Calculated properties

cyclo[C(O)CH2CHCHCHCHCHCH]_ads → cyclo[C(O)CHCHCHCHCHCHCH]_ads + H_ads at the copper (111) surface by rev-vdW-DF2 (remark: not checked against measurements) → ΔE_r (each adsorbed species calculated separately) 0.17 eV
amorphous Ta2O5, reaction Ta-O + NH3 → Ta-NH2 + H-O of one molecule with one Ta-O bond, at one 2.04 Å bond picked for a low transition state, with the attacked Ta bonded to 6 O, and the leaving O to 2 Ta at an angle of 159° to the bond by r2SCAN on r2SCAN+rVV10 geometries (remark: the same calculation in r2SCAN+rVV10 missed its lab check on reaction energies; a learned potential made the glass; other bonds change too; the search is unsure in glasses with a metal; the attacked bond doesn't fully break; includes a lasting rearrangement of the glass) → ΔE_rxn (vs. free molecule + empty glass, negative = favourable) 0.08 eV
reaction Al(acac)(CH3)2* → Al(CH3)2* + acac* on Ru(0001), acac: acetylacetonate by RPBE//rev-vdW-DF2 (remark: this method puts whole depositions too far uphill; a pose with a barely broken bond is lower) → ΔE_r (each adsorbed species calculated separately) 0.50 eV
the reaction CH3CN* → CH3C* + N* on Ir(111) by rev-vdW-DF2 (remark: not checked against measurements) → ΔE_r (each adsorbed species calculated separately) -0.92 eV
amorphous HfO2, reaction Hf-O + HCl → Hf-Cl + H-O of one molecule with one Hf-O bond, mean over 3 typical bonds by PBE0-D3(BJ) on r2SCAN+rVV10 geometries (remark: the same calculation in r2SCAN+rVV10 missed its lab check on reaction energies; a learned potential made the glass; the search is unsure in glasses with a metal; many such bonds gave no path; at some sites the attacked bond doesn't fully break; at some sites it includes a lasting rearrangement of the glass) → ΔE_rxn (vs. free molecule + empty glass, negative = favourable) 1.55 eV
clean Mo(110) surface, reaction MoO2Cl2 → MoOCl2* + O* at a full inhibitor layer of CF3COOH (bound by CF3COOH → C2OF3* + O* + ½ H2; 3.9 per nm²), 1.54 nm² supercell by r2SCAN+rVV10 (remark: not checked against measurements) → energy of the adsorbed products relative to the separated reactants -1.69 eV
β-Si3N4(0001) substrate with reactive-site densities of 6.0 NH2/nm² and 6.0 NH/nm², reaction N-H* + Si2Cl6 → N-Si(SiCl3)Cl2* + HCl (first ligand exchange; SiCl3 = trichlorosilyl), 1.50 nm² surface cell by ωB97M-V//r2SCAN+rVV10 with a CCSD(T) cluster correction (remark: not checked against measurements; other bonds change too) → E_rxn (separated products vs. separated reactants) -0.46 eV, reaction energy ΔE, separated reactants → adsorbed products (before desorption) -1.17 eV, desorption energy E_des (gaseous product) 0.72 eV
α-cristobalite SiO2(101) with single silanols (one OH per surface Si) at 4.9 per nm², reaction O-SiMe2(NMe2)* + OH → O-SiMe2(NMeCH2)* + H2O (hydrogen abstraction by a radical; following O-H* + SiMe2(NMe2)2 → O-SiMe2(NMe2)* + HNMe2; the grafted Si is bonded to one O of the surface), 1.63 nm² surface cell by ωB97M-V//r2SCAN+rVV10 with a CCSD(T) cluster correction (remark: not checked against measurements) → E_rxn (separated products vs. separated reactants) -1.02 eV, reaction energy ΔE, separated reactants → adsorbed products (before desorption) -1.23 eV, desorption energy E_des (gaseous product) 0.21 eV
the reaction CNH2* → NH2* + C* on Al-terminated Al3Ti(110) by r2SCAN+rVV10//rev-vdW-DF2 (remark: not checked against measurements) → ΔE_r (each adsorbed species calculated separately) -0.67 eV
reaction Ni(CH2CHCH2)* + H* → Ni* + CH3CHCH2* on Si-terminated NiSi2(111) by RPBE//rev-vdW-DF2 (remark: this method puts whole depositions too far uphill) → ΔE_r (each adsorbed species calculated separately) 0.06 eV
reaction HBr* → Br* + H* on Si/Ti-terminated C54-TiSi2(131) (axes a < b < c) by r2SCAN+rVV10//rev-vdW-DF2 (remark: not checked against measurements) → ΔE_r (each adsorbed species calculated separately) -2.20 eV
reaction of adsorbed Al(C2H5)3Cl with adsorbed TiCl3 to give adsorbed Al(C2H5)2Cl and adsorbed Ti(C2H5)Cl3 on Al-terminated γ-TiAl(110) by RPBE//rev-vdW-DF2 (remark: this method puts whole depositions too far uphill; may include the slab's own magnetism) → ΔE_r (each adsorbed species calculated separately) -0.36 eV